First-principles data

Within r²SCAN+rVV10, In3S4 (P-43m) is found to have a ρ_calc of 4.14 g/cm³, a signed distance to the hull of all other phases (positive above) of 157 meV atom⁻¹, a cohesive energy of 3.49 eV per atom and a total density of states (TDOS) at E_F of 0.33 per eV per atom.
Gd3CuO6 (Ia-3) was studied in r²SCAN+U, where its ρ_calc equals 7.33 g/cm³ and its signed distance to the hull of all other phases (positive above) equals 207 meV atom⁻¹.
Within r²SCAN+U, cubic RbNiF3 (Pm-3m, No. 221) is found to have a ρ_calc of 4.92 g/cm³ and a signed distance to the hull of all other phases (positive above) of -18 meV atom⁻¹. As measured, RbNiF3 (6H, P63/mmc) has a density of 4.74 g/cm³ (powder, X-ray density, X-ray diffraction).
Mg2Pd3Au (Cmmm, No. 65) was studied in r2SCAN, where its ρ_calc equals 9.83 g/cm³, its signed distance to the hull of all other phases (positive above) equals -2 meV atom⁻¹ and its total density of states (TDOS) at E_F equals 0.24 per eV per atom.
CaNi4O6 (Cmcm, No. 63) was studied in r²SCAN+rVV10, where its ρ_calc equals 5.81 g/cm³, its signed distance to the hull of all other phases (positive above) equals 43 meV atom⁻¹, its cohesive energy equals 5.08 eV per atom and its total density of states (TDOS) at E_F equals 0.28 per eV per atom.
Within r2SCAN, LaScPt2Ge2 (P-3m1, No. 164) is found to have a ρ_calc of 9.97 g/cm³, a signed distance to the hull of all other phases (positive above) of -20 meV atom⁻¹ and a total density of states (TDOS) at E_F of 0.32 per eV per atom.
Within r²SCAN+rVV10, Er5Al (C2/m, No. 12) is found to have a ρ_calc of 8.57 g/cm³ and a total density of states (TDOS) at E_F of 0.96 per eV per atom.
Within r²SCAN+U, Ruddlesden-Popper Sr4Fe3O10 is found to have a ρ_calc of 5.45 g/cm³, a signed distance to the hull of all other phases (positive above) of -2 meV atom⁻¹ and a total density of states (TDOS) at E_F of 0.10 per eV per atom.
Within r2SCAN, HoMn2Al2C (P4/mmm) is found to have a ρ_calc of 6.65 g/cm³, a signed distance to the hull of all other phases (positive above) of 111 meV atom⁻¹ and a total density of states (TDOS) at E_F of 0.32 per eV per atom.
Fe3GeTe2 (P63/mmc, No. 194) was studied in r2SCAN, where its ρ_calc equals 6.78 g/cm³, its signed distance to the hull of all other phases (positive above) equals 34 meV atom⁻¹, its cohesive energy equals 3.80 eV per atom and its total density of states (TDOS) at E_F equals 0.42 per eV per atom. Measurements on Fe3GeTe2 (P63/mmc) find a density of 7.3 g/cm³ (hexagonal, calculated from X-ray cell).
ZrTa3C4 (Cmmm, No. 65) was studied in r2SCAN, where its ρ_calc equals 12.29 g/cm³, its signed distance to the hull of all other phases (positive above) equals -1 meV atom⁻¹, its cohesive energy equals 8.26 eV per atom and its total density of states (TDOS) at E_F equals 0.29 per eV per atom.
Within r2SCAN, Ca2Zr7O16 (R-3) is found to have a ρ_calc of 5.22 g/cm³, a signed distance to the hull of all other phases (positive above) of -4 meV atom⁻¹ and a cohesive energy of 7.26 eV per atom.
CaTi2O5 (Pbam) was studied in r²SCAN+rVV10, where its ρ_calc equals 3.83 g/cm³, its signed distance to the hull of all other phases (positive above) equals 2 meV atom⁻¹ and its cohesive energy equals 6.75 eV per atom.
IrWO6 (P21/c, No. 14) was studied in r2SCAN, where its ρ_calc equals 7.66 g/cm³, its signed distance to the hull of all other phases (positive above) equals 113 meV atom⁻¹, its cohesive energy equals 5.42 eV per atom and its total density of states (TDOS) at E_F equals 0.15 per eV per atom.
Sc4TiN5 (I4/mmm, No. 139) was studied in r2SCAN, where its ρ_calc equals 4.52 g/cm³, its signed distance to the hull of all other phases (positive above) equals 15 meV atom⁻¹, its cohesive energy equals 6.59 eV per atom and its total density of states (TDOS) at E_F equals 0.15 per eV per atom.
AlSiSe3 (R-3) was studied in r2SCAN, where its ρ_calc equals 4.10 g/cm³, its signed distance to the hull of all other phases (positive above) equals 13 meV atom⁻¹ and its cohesive energy equals 3.90 eV per atom.